Within r²SCAN molecular dynamics, the recoil ejection of SiH3 from the surface of initially bare Si(100), with buckled dimers (p(2×2)), then modified (added H: 13.5 per nm²) (kick along the outward normal to the group SiH3 as a whole, which has 1 Si-Si bond to the surface and whose Si lies 0.90 Å below the highest atom, 1.18 nm² cell at 0 K, one trajectory after a recoil of 3.858 eV) is found to have a ΔE_pot at 10.62 fs of 0.65 eV, a ΔE_pot at 23.44 fs of 1.56 eV, a ΔE_pot at 38.84 fs of 2.31 eV, a ΔE_pot at 63.04 fs of 3.03 eV and a ΔE_pot at 96.04 fs of 3.39 eV.
One impact of a neutral 6.8 eV Xe atom on clean Pt(111) surface (projectile launched 30° from the normal, aimed to miss one top-layer platinum atom by 0.92 Å and another by 1.86 Å, 0 K substrate, depths taken from the highest host atom, negative above it) was studied in r²SCAN molecular dynamics (remark: one trajectory, not a mean), where its ΔE_pot at 1.3 fs equals -0.06 eV, its ΔE_pot at 24.1 fs equals -0.11 eV, its ΔE_pot at 44.5 fs equals -0.10 eV, its ΔE_pot at 65.2 fs equals 0.21 eV, its ΔE_pot at 86.9 fs equals 1.52 eV and its ΔE_pot at 113.9 fs equals 3.85 eV.